Computed values

| formula | symmetry | system | method | result |
|---|---|---|---|---|
| Cu$_{2}$Se$_{2}$Tl | I4/mmm | - | PBE | density of states within about 0.2 eV of the Fermi level 0.487 states/eV per atom |
| ordered Ca$_{0.5}$Ba$_{0.5}$SnO$_{3}$ | P4/mmm | in the CaPbSn$_{2}$O$_{6}$ lattice | MS2 | computed band gap 2.0 eV |